| Crystal | Space group | Case | Theory | Remark | Result |
|---|---|---|---|---|---|
| amorphous Ga2O3 | - | O atom (bonded to 3 Ga; 2.88 Å from the defect) at an O vacancy (charge 0; the missing O was bonded to 3 Ga; nearest metals Ga at 1.5 Å, Ga at 1.6 Å, Ga at 2.2 Å, Ga at 3.4 Å and Ga at 3.5 Å) | r²SCAN | not checked against measurements; a learned potential made the glass; with the core hole its sign may differ | initial-state O 1s core-level shift (CLS) from the mean O binding energy in the defect-free film 0.12 eV; O 1s binding energy shift in the initial-state approximation, relative to the same atom without the defect -0.40 eV |
| corundum (alumina) | - | H interstitial neighboring a native O interstitial, charge -1, C1 symmetry, atom: the defect's H, with 1 O as neighbours | r²SCAN | - | largest wavenumber from the one-atom partial Hessian (rest of the lattice frozen) 2954 1/cm; single-atom vibrational frequency along the axis of intermediate stiffness with all other atoms frozen 1228 1/cm; Einstein wavenumber along the softest principal axis (all other atoms fixed) 920 1/cm |
| gaseous 2-dimethylaminoethanol (Hdmae) | - | C atom (bonded to 2 H, O and C), isolated molecule | HSE06 ΔSCF on r2SCAN+rVV10 geometries | - | E_B(C 1s) (E_vac = 0, calibrated to one experimental line) 291.98 eV; C 1s binding energy shift relative to C bonded to 4 H in gas-phase CH4 1.14 eV |
| phosphorus–oxygen bond rupture in a cluster model of P2O5–SiO2 glass, PO(OH)2-OPO(OH)2, on reaction with HF in aqueous media | - | 3 further explicit waters, etchant at 1 mol/L, associative path | LC-ωPBE-D3(BJ)/SMD//B3LYP-D4 | this method missed its lab check | relative Gibbs energy of the pre-reactive complex (25 °C, separated reactants as zero) -22.3 kJ mol⁻¹; activation free energy ΔG‡ from the isolated reactants to TS1 at 25 °C (H transfer with formation of the P-F bond) 61.9 kJ mol⁻¹; G(first intermediate, adduct) − G(separated reactants) at 25 °C 33.1 kJ mol⁻¹; relative free energy at 25 °C of the adduct formed as the second intermediate, with the sum of the isolated reactants set to zero 10.1 kJ mol⁻¹; ΔG(TS3, P–O cleavage + H transfer) vs. separated reactants at 25 °C 17.9 kJ mol⁻¹; ΔG(separated reactants → product complex) at 25 °C -47.8 kJ mol⁻¹ |
| elementary step Mo(NH3)I* → Mo(NH3)* + I* on β-Mo2N(001) (Mo/N termination) | - | - | rev-vdW-DF2 | this method puts whole depositions too far uphill | ΔE of reaction with adsorbates at infinite separation -0.23 eV |
| α-cristobalite SiO2(101) with 4.9 single silanols per nm² | - | band of the bend of OH bonded to Si (mixed with the Si-O stretch of OH bonded to Si; 3 modes per cell) at the reacting site after the step O-H* + HfBr4 → O-HfBr3* + HBr, 1.6 nm² cell | GGA-PBEsol | not checked against measurements; the product may have lower forms; less sure, as it couples to atoms that were held; rough, from few k-points | IR intensity per cell summed over both in-plane directions 630 km/mol |
| amorphous InGaZnO4 | - | Ga atom (neighbours O at 1.82, 1.85, 1.85 and 1.88 Å; nearest metal Zn at 2.82 Å), defect-free, quenched sample 6 | HSE06 ΔSCF on r2SCAN geometries | not checked against measurements; a learned potential made the glass | Ga 2p XPS binding energy shift vs. the mean over Ga atoms in the defect-free film 0.21 eV |
| triclinic ordered Hf0.5Zr0.5O2 | P-1, no. 2 | Na interstitial, an ordered alloy, in the growth that favours it most, with chemical potentials relative to the elements of -0.13 eV for Na | r2SCAN with HSE06 band edges | a lower state may be missing; not checked against measurements | energy of formation for net charge +1 with the electron chemical potential at the VBM -1.70 eV; formation energy for E_F in the middle of the band gap 0.99 eV |